Calculated properties

We ran r2SCAN on HfZr5Ga3O3 (Cm) and found that its formation energy is -1.54 eV per atom.